{"compound": "a-HfO2/a-InGa3Zn2O8 interface with a nearby oxygen vacancy", "system": "depth in a-InGa3Zn2O8 = 6.3 Å, relative to interface 1", "method": "HISS", "remark": "one site in one model; a metastable level in HSE06; the same calculation in HSE06 missed its lab check", "transition level above valence band of amorphous InGa3Zn2O8 (+1/0) [eV]": 1.70}
{"compound": "LuNi2Si2", "space_group": "I4/mmm, no. 139", "system": "Fuchs–Sondheimer p = 0, no grain-boundary scattering, averaged over orientations", "method": "PBEsol + a Boltzmann size-effect model", "remark": "not checked against measurements; its bulk resistivity comes from a calculation that missed its lab check", "thin-film resistivity at 295 K (5 nm thick) [μΩ cm]": 27.2, "thin-film resistivity at 295 K (10 nm thick) [μΩ cm]": 22.1, "thin-film resistivity at 295 K (20 nm thick) [μΩ cm]": 19.4, "thin-film resistivity at 295 K (50 nm thick) [μΩ cm]": 17.8}
{"compound": "polar orthorhombic (Pca21) Hf0.5Zr0.5O2 with Y on 3.12% of the cation sites and Ta on 3.12% of the cation sites", "system": "zero stress, single Hf15Zr15YTaO64 SQS, homogeneous polarization switching via Pbcm, O ions crossing the cation planes", "method": "r2SCAN+rVV10", "mean travel of the anions relative to the cations [Å]": 0.695, "effective charge of an anion over its travel [e]": -2.03}
{"compound": "clean RuAl(110)", "system": "C atom (bonded to H, 2 C and Ru; C-C 1.44 to 1.46 Å, C-Ru 2.12 Å; one of 2 alike) of intact adsorbed Ru(EtCp)2, areal coverage of 1.00 per square nanometer", "method": "RPBE ΔSCF on r2SCAN+rVV10 geometries", "remark": "its lab check passed, but had no case like this; partly dissociated, with a bond stretched by over 18%; at best metastable, as a reacted form is lower", "core-level C 1s binding energy (from the Fermi level, calibrated to one measured line) [eV]": 284.15}
{"compound": "PF2 adsorbed on Si-terminated tetragonal MoSi2(112)", "method": "RPBE//rev-vdW-DF2", "remark": "the same calculation in rev-vdW-DF2 missed its lab check", "formation energy (against HF(g), PH3(g) and H2(g)) [eV]": -0.72}
{"compound": "oxygen vacancy (V_O) in amorphous indium gallium zinc oxide with In:Ga:Zn = 2:1:3", "system": "structure 6, 162 atoms per cell, E_F = E_C, μ = ½E(O2)", "method": "HISS", "remark": "a learned potential made the glass; not checked against measurements", "formation energy at the most stable site (charge +2) [eV]": 2.55, "formation energy at the most stable site (charge 0) [eV]": 2.82}
{"compound": "a-In–Ga–Zn–O with cation ratio In:Ga:Zn = 1:1:4", "system": "In atom (bonded to 5 O; 2.48 Å from the defect) at an O vacancy holding two H (charge 0; as two H on metals; the missing O was bonded to 4 Zn; nearest metals Zn at 1.9 Å, Zn at 2.0 Å, Zn at 2.1 Å, Zn at 2.1 Å and Zn at 3.7 Å)", "method": "HSE06 on r2SCAN geometries", "remark": "such values missed their lab check, which had only other elements; a learned potential made the glass; includes a lasting rearrangement of the glass", "quadrupole coupling C_Q of ¹¹⁵In [MHz]": 199}
{"compound": "amorphous HfO2 with 6.7 OH per nm², after replacing 0.8 OH per nm² by F", "system": "1.20 nm² cell", "method": "r2SCAN+rVV10", "remark": "from a provisional projection; one patch of a glass that a learned potential made", "mean F-Hf ICOHP (added F bonded to 1 Hf) [eV]": -6.21, "mean F-Hf bond order ICOBI (added F bonded to 1 Hf)": 0.69}
{"compound": "gas-phase dissociation GeH3(OtBu)⁻ → GeH2(OtBu)⁻ + H", "method": "ωB97M-V//ωB97X-D3(BJ)", "remark": "not checked against measurements; the ion is at best metastable", "dissociation energy at 0 K [eV]": 0.98}
{"compound": "tetragonal SnO2 (P42/mnm) with 2.08% of the O atoms replaced by H (1.1×10²¹ cm⁻³)", "system": "without spin-orbit coupling, periodic arrangement of neutral dopant atoms, undoped bulk r2SCAN cell dimensions", "method": "LAK on r2SCAN geometries", "remark": "not checked against measurements", "number of free electrons per dopant": 1}
{"compound": "bare Cu(111)", "system": "reaction [C4H4N]* + HfCp(NMe2)3 → NMe2* + [C4H4N]Hf(C5H5)(NMe2)2* (HfCp(NMe2)3 = (cyclopentadienyl)tris(dimethylamido)hafnium) at a full inhibitor layer of pyrrole (bound by pyrrole → C4H4N* + ½ H2; 4.0 per nm²), 1.48 nm² cell, gas at 10 Pa", "method": "transition-state theory on rev-vdW-DF2//r2SCAN+rVV10", "remark": "not checked against measurements; a surface atom is drawn up, over an unknown barrier; from a constrained structure, not a true saddle; the product can fall back, so it assumes a further step that takes 1 s; with estimated vibrations", "log10 of the net rate per site in s⁻¹, ignoring competing reactions (150 °C)": -16.6, "log10 of the net rate per site in s⁻¹, ignoring competing reactions (250 °C)": -16.4, "log10 of the net rate per site in s⁻¹, ignoring competing reactions (350 °C)": -16.2}
{"compound": "tungstenite (WS2)", "space_group": "P63/mmc, no. 194", "system": "Cr_W", "method": "G₀W₀@r2SCAN + r2SCAN+rVV10 relaxation energies", "remark": "less sure for a partly filled d or f shell; not converged with the cell's size; not checked against measurements", "transition level above valence band (0/-1) [eV]": 1.28}
{"compound": "CH3CHCC adsorbed on the Co/Si-terminated CoSi2(110) surface", "method": "rev-vdW-DF2", "shortest bond from adsorbate C to surface Si [Å]": 1.88, "shortest bond from adsorbate C to surface Co [Å]": 1.92, "longest C-C bond length within the adsorbate [Å]": 1.53, "longest C-H bond length within the adsorbate [Å]": 1.11}
{"compound": "CoCl2(10-14) slab", "system": "reaction Co* + 2 Cl* + 2 CO(g) → Co vacancy + CoCl2(CO)2(g) at a top Co atom (originally bonded to 5 Cl), lateral cell area of 1.49 nm²", "method": "HSE06-D3(BJ)//r2SCAN+rVV10", "remark": "not checked against measurements; another spin state is close in energy", "overall reaction energy per atom removed [eV]": 1.84}
{"compound": "La,H-codoped polar orthorhombic ZrO2 (Pca2₁) with La on 6.25% of cation sites and H on 3.12% of anion sites", "system": "at zero stress, single quasirandom Zr30La2O62H2 supercell without domain walls, tensor axes: 1 long axis, 3 along P (P = 0 in fluorite)", "method": "r2SCAN+rVV10", "remark": "not checked against measurements", "piezoelectric constant e33 [C/m²]": -1.67, "piezoelectric constant e31 [C/m²]": -1.68, "piezoelectric constant e32 [C/m²]": -1.81, "piezoelectric constant e15 [C/m²]": -0.26, "piezoelectric constant e24 [C/m²]": 0.64}
{"compound": "dissociation of adsorbed CH3Br into adsorbed CH3 and adsorbed Br on the Si-terminated (021) surface of C49-TiSi2 (indexed with a < c < b)", "method": "RPBE//rev-vdW-DF2", "remark": "the reactant is unbound in this method, so this means little", "activation barrier from the adsorbed reactant [eV]": 0.63}
{"compound": "acid–base equilibrium [Ga(C2H8N2)(H2O)4]³⁺ ⇌ H⁺ + [Ga(C2H8N2)(OH)(H2O)3]²⁺ in aqueous medium", "system": "ligand, in any protonation state: ethylenediamine", "method": "DLPNO-CCSD(T)/CBS//B3LYP-D4 plus ωB97M-V/SMD solvation with no outer waters and a literature proton hydration energy", "remark": "the same calculation in ωB97M-V/SMD missed its lab check; the method's mean absolute error on like measurements is 4.4 log units", "pKa at 25 °C": -2.1}
{"compound": "α-cristobalite SiO2(101) with 4.9 single silanols per nm²", "system": "C atom (in C4H12NSi; bonded to N and 3 C) of the adsorbed product of the step O-H* + SiH2(NHtBu)2 → O-SiH2(NHtBu)* + tBuNH2, coverage 0.61 per nm²", "method": "r2SCAN+rVV10", "remark": "the product may have lower forms", "bond length C-N [Å]": 1.49, "bond length C-C [Å]": 1.53, "height above the adsorbate-free surface's top heavy atom [Å]": 2.7}
{"compound": "MoO2Cl2 on clean Al(111)", "system": "non-dissociative adsorption, θ = 0.91 nm⁻²", "method": "r2SCAN+rVV10", "remark": "this method missed its lab check; partly dissociated, with a bond stretched by over 18%; at best metastable, as a reacted form is lower in r2SCAN+rVV10", "adsorption energy (negative if bound) [eV]": -2.31}
{"compound": "H-terminated Si(110) (one H per top Si atom) with 0.8 H per nm² replaced by Cl", "system": "lateral cell area of 1.25 nm²", "method": "r2SCAN+rVV10", "mean Bader charge (added Cl bonded to 1 Si) [e]": -0.78, "mean Cl-Si bond length (added Cl bonded to 1 Si) [Å]": 2.092}
{"compound": "the Σ19 (331)[1-10] symmetric tilt grain boundary in rock-salt TiC", "method": "RPBE", "remark": "not checked against measurements", "grain boundary energy [J/m²]": 1.728}
{"compound": "NH2-adsorbed hydroxylated α-Al2O3 (0001) surface, 15.3 bridging OH groups/nm²", "system": "non-dissociative adsorption, θ = 0.73 nm⁻²", "method": "RPBE-D3//r2SCAN+rVV10", "remark": "not checked against measurements", "adsorption energy (negative if bound) [eV]": -0.38}
{"compound": "Al on In's site near the interface of amorphous Al2O3 on bixbyite In2O3(001)", "system": "6.6 Å into the bixbyite In2O3 from interface 1", "method": "HSE06", "remark": "one site in one model; a metastable level; this method missed its lab check", "transition level above valence band of bixbyite In2O3 (+2/+1) [eV]": 1.40, "transition level above valence band of bixbyite In2O3 (+1/0) [eV]": 0.63}
{"compound": "gaseous GeH2(PMe3)", "method": "PBE0-D3(BJ)", "Ge-H distance (centre to ligand) [Å]": 1.593, "Ge-P distance (centre to ligand) [Å]": 2.367, "intrinsic atomic orbital charge on the central Ge [e]": -0.24, "Bader charge on the central Ge [e]": 0.60}